First-principles data

Compound  Symmetry  Method  Result
LiY2RuI2  P-3m1  r2SCAN+rVV10  spin polarisation of the current, negative for the minority spin 0.0 %; root-mean-square Fermi velocity 4.01 10⁵ m/s; lowest plasma frequency of any direction 0.42 eV; resistivity times mean free path 33.3 10⁻¹⁶ Ω m²; resistivity times mean free path, along the best axis 22.5 10⁻¹⁶ Ω m²; highest plasma frequency of any direction 3.02 eV
B2 Si1 W5  I4/mcm, no. 140  r2SCAN  spin polarisation of the current, negative for the minority spin 0.0 %; lowest plasma frequency of any direction 4.92 eV; highest plasma frequency of any direction 5.21 eV; resistivity times mean free path 10.4 10⁻¹⁶ Ω m²; resistivity times mean free path, along the best axis 9.6 10⁻¹⁶ Ω m²; resistivity times mean free path, along the worst axis 10.9 10⁻¹⁶ Ω m²
calcium yttrium germanide (CaY4Ge3)  P-31m, no. 162  r2SCAN  spin polarisation of the current, negative for the minority spin 0.0 %; lowest plasma frequency of any direction 0.57 eV; highest plasma frequency of any direction 0.61 eV; resistivity times mean free path 253.4 10⁻¹⁶ Ω m²; resistivity times mean free path, along the best axis 243.2 10⁻¹⁶ Ω m²; resistivity times mean free path, along the worst axis 276.6 10⁻¹⁶ Ω m²
ScTiNi2P2  P21/m  r2SCAN  spin polarisation of the current, negative for the minority spin 3 %; lowest plasma frequency of any direction 1.39 eV; highest plasma frequency of any direction 2.09 eV; resistivity times mean free path 33.2 10⁻¹⁶ Ω m²; resistivity times mean free path, along the best axis 26.0 10⁻¹⁶ Ω m²; resistivity times mean free path, along the worst axis 53.5 10⁻¹⁶ Ω m²
niobium copper tin boride (Nb4CuSn2B)  I4/mcm, no. 140  r2SCAN  spin polarisation of the current, negative for the minority spin 0.0 %; lowest plasma frequency of any direction 2.32 eV; highest plasma frequency of any direction 2.99 eV; resistivity times mean free path 26.5 10⁻¹⁶ Ω m²; resistivity times mean free path, along the best axis 20.5 10⁻¹⁶ Ω m²; resistivity times mean free path, along the worst axis 31.1 10⁻¹⁶ Ω m²
TiNbMo2 intermetallic  Fm-3m, no. 225  r2SCAN  spin polarisation of the current, negative for the minority spin 0.0 %; lowest plasma frequency of any direction 7.70 eV; highest plasma frequency of any direction 7.70 eV; resistivity times mean free path 5.2 10⁻¹⁶ Ω m²; resistivity times mean free path, along the best axis 5.2 10⁻¹⁶ Ω m²; resistivity times mean free path, along the worst axis 5.2 10⁻¹⁶ Ω m²
molybdenum selenide (Mo2Se)  P4/nmm, no. 129  r2SCAN+rVV10  spin polarisation of the current, negative for the minority spin 0.0 %; root-mean-square Fermi velocity 4.61 10⁵ m/s; lowest plasma frequency of any direction 1.57 eV; resistivity times mean free path 11.9 10⁻¹⁶ Ω m²; resistivity times mean free path, along the best axis 8.5 10⁻¹⁶ Ω m²; resistivity times mean free path, along the worst axis 63.9 10⁻¹⁶ Ω m²
TlTa2S4  R-3m  r2SCAN+rVV10  spin polarisation of the current, negative for the minority spin 0.0 %; root-mean-square Fermi velocity 4.27 10⁵ m/s; lowest plasma frequency of any direction 0.62 eV; resistivity times mean free path 19.7 10⁻¹⁶ Ω m²; resistivity times mean free path, along the best axis 13.3 10⁻¹⁶ Ω m²; resistivity times mean free path, along the worst axis 448.7 10⁻¹⁶ Ω m²
ScFeGa5  P4/mmm  r2SCAN  spin polarisation of the current, negative for the minority spin 0.0 %; lowest plasma frequency of any direction 2.96 eV; highest plasma frequency of any direction 3.54 eV; resistivity times mean free path 25.5 10⁻¹⁶ Ω m²; resistivity times mean free path, along the best axis 19.7 10⁻¹⁶ Ω m²; resistivity times mean free path, along the worst axis 29.9 10⁻¹⁶ Ω m²
Ba3Ge3H2  C2/m  r2SCAN+rVV10  spin polarisation of the current, negative for the minority spin 0.0 %; root-mean-square Fermi velocity 4.69 10⁵ m/s; lowest plasma frequency of any direction 0.17 eV; resistivity times mean free path 93.0 10⁻¹⁶ Ω m²; resistivity times mean free path, along the best axis 31.5 10⁻¹⁶ Ω m²; highest plasma frequency 2.71 eV
ScMoC2  P63/mmc  r2SCAN  spin polarisation of the current, negative for the minority spin 0.0 %; lowest plasma frequency of any direction 2.86 eV; highest plasma frequency of any direction 4.91 eV; mean product of resistivity and mean free path 9.4 10⁻¹⁶ Ω m²; resistivity times mean free path, along the best axis 7.1 10⁻¹⁶ Ω m²; resistivity times mean free path, along the worst axis 27.4 10⁻¹⁶ Ω m²
Ni4P11  Cm  r2SCAN  spin polarisation of the current, negative for the minority spin 0.0 %; lowest plasma frequency of any direction 1.90 eV; highest plasma frequency of any direction 2.30 eV; resistivity times mean free path 31.8 10⁻¹⁶ Ω m²; resistivity times mean free path, along the best axis 28.3 10⁻¹⁶ Ω m²; resistivity times mean free path, along the worst axis 41.3 10⁻¹⁶ Ω m²
orthorhombic CuS  Cmcm, no. 63  r2SCAN+rVV10  spin polarisation of the current, negative for the minority spin 0.0 %
B1 Se2 Ta2  P63/mmc, no. 194  r2SCAN+D4  spin polarisation of the current, negative for the minority spin 0.0 %; root-mean-square Fermi velocity 4.32 10⁵ m/s; lowest plasma frequency of any direction 1.10 eV; highest plasma frequency of any direction 3.73 eV; resistivity times mean free path 22.7 10⁻¹⁶ Ω m²; resistivity times mean free path, along the best axis 16.0 10⁻¹⁶ Ω m²
barium strontium chromium nitride (Ba2SrCrN3)  P21/m, no. 11  r2SCAN+rVV10  spin polarisation of the current, negative for the minority spin 0.0 %; root-mean-square Fermi velocity 3.24 10⁵ m/s; lowest plasma frequency of any direction 0.32 eV; resistivity times mean free path 104.0 10⁻¹⁶ Ω m²; resistivity times mean free path, along the best axis 38.0 10⁻¹⁶ Ω m²; highest plasma frequency 2.12 eV
zirconium antimonide (Zr5Sb3)  P63/mcm, no. 193  r2SCAN  spin polarisation of the current, negative for the minority spin -20 %; lowest plasma frequency of any direction 2.00 eV; highest plasma frequency of any direction 3.21 eV; resistivity times mean free path 25.6 10⁻¹⁶ Ω m²; resistivity times mean free path, along the best axis 17.2 10⁻¹⁶ Ω m²; resistivity times mean free path, along the worst axis 33.7 10⁻¹⁶ Ω m²
yttrium germanide (YGe2)  P6/mmm, no. 191  PBE  spin polarisation of the current, negative for the minority spin 0.0 %
cesium gold chloride (CsAuCl3)  P2/m, no. 10  r2SCAN  spin polarisation of the current, negative for the minority spin 0.0 %; lowest plasma frequency of any direction 0.07 eV; highest plasma frequency in r2SCAN 5.10 eV; resistivity times mean free path 57.4 10⁻¹⁶ Ω m²; resistivity times mean free path, along the best axis 19.4 10⁻¹⁶ Ω m²; root-mean-square Fermi velocity 10.28 10⁵ m/s
lithium tungsten oxide (LiW4O8)  P-4, no. 81  r2SCAN  spin polarisation of the current, negative for the minority spin 0.0 %; lowest plasma frequency of any direction 2.86 eV; highest plasma frequency of any direction 6.04 eV; resistivity times mean free path 20.2 10⁻¹⁶ Ω m²; resistivity times mean free path, along the best axis 11.5 10⁻¹⁶ Ω m²; resistivity times mean free path, along the worst axis 32.6 10⁻¹⁶ Ω m²
scandium nickel arsenide (ScNi4As2)  P42/mnm, no. 136  PBE  spin polarisation of the current, negative for the minority spin 0.0 %; ratio of the highest to the middle plasma frequency 1.6
CrB-type YSi  Cmcm, no. 63  PBEsol  spin polarisation of the current, negative for the minority spin 0.0 %
V6RhGa intermetallic  Pm-3, no. 200  r2SCAN  spin polarisation of the current, negative for the minority spin 0.0 %
P3 S1 Zr2  P4/nmm, no. 129  r2SCAN+rVV10  spin polarisation of the current, negative for the minority spin 0.0 %; root-mean-square Fermi velocity 5.96 10⁵ m/s; lowest plasma frequency of any direction 0.76 eV; resistivity times mean free path 22.7 10⁻¹⁶ Ω m²; resistivity times mean free path, along the best axis 15.6 10⁻¹⁶ Ω m²; resistivity times mean free path, along the worst axis 285.3 10⁻¹⁶ Ω m²
BaBi3 intermetallic  Pm-3m, no. 221  r2SCAN+rVV10  spin polarisation of the current, negative for the minority spin 0.0 %
Ag3O  P6322  r2SCAN  spin polarisation of the current, negative for the minority spin 0.0 %
calcium copper zinc silicide (CaCuZnSi2)  I-4m2, no. 119  r2SCAN+rVV10  spin polarisation of the current, negative for the minority spin 0.0 %
B20 RhSi  P213  r2SCAN  spin polarisation of the current, negative for the minority spin 0.0 %
zirconium telluride (Zr3Te2)  I4/mmm, no. 139  r2SCAN+rVV10  spin polarisation of the current, negative for the minority spin 0.0 %; root-mean-square Fermi velocity 4.81 10⁵ m/s; lowest plasma frequency of any direction 1.17 eV; resistivity times mean free path 27.5 10⁻¹⁶ Ω m²; resistivity times mean free path, along the best axis 19.4 10⁻¹⁶ Ω m²; resistivity times mean free path, along the worst axis 172.4 10⁻¹⁶ Ω m²
sodium platinum oxide (NaPt3O4)  Pm-3n, no. 223  r2SCAN  spin polarisation of the current, negative for the minority spin 0.0 %; lowest plasma frequency of any direction 4.22 eV; highest plasma frequency of any direction 4.22 eV; resistivity times mean free path 22.4 10⁻¹⁶ Ω m²; resistivity times mean free path, along the best axis 22.4 10⁻¹⁶ Ω m²; resistivity times mean free path, along the worst axis 22.4 10⁻¹⁶ Ω m²
Br3 H1 I3 Zr2  Amm2, no. 38  r2SCAN  spin polarisation of the current, negative for the minority spin 0.0 %; lowest plasma frequency of any direction 0.09 eV; highest plasma frequency in r2SCAN 2.93 eV; resistivity times mean free path 83.6 10⁻¹⁶ Ω m²; resistivity times mean free path, along the best axis 28.0 10⁻¹⁶ Ω m²; root-mean-square Fermi velocity 4.91 10⁵ m/s
ordered YHg0.5Zn1.5  P6/mmm, no. 191  r2SCAN+rVV10  spin polarisation of the current, negative for the minority spin 0.0 %; root-mean-square Fermi velocity 5.87 10⁵ m/s; lowest plasma frequency of any direction 3.80 eV; resistivity times mean free path 13.6 10⁻¹⁶ Ω m²; resistivity times mean free path, along the best axis 8.3 10⁻¹⁶ Ω m²; resistivity times mean free path, along the worst axis 20.2 10⁻¹⁶ Ω m²
palladium boride (Pd2B)  Pnnm, no. 58  r2SCAN+rVV10  spin polarisation of the current, negative for the minority spin 0.0 %; root-mean-square Fermi velocity 8.11 10⁵ m/s; lowest plasma frequency of any direction 4.19 eV; resistivity times mean free path 12.1 10⁻¹⁶ Ω m²; resistivity times mean free path, along the best axis 7.8 10⁻¹⁶ Ω m²; resistivity times mean free path, along the worst axis 22.7 10⁻¹⁶ Ω m²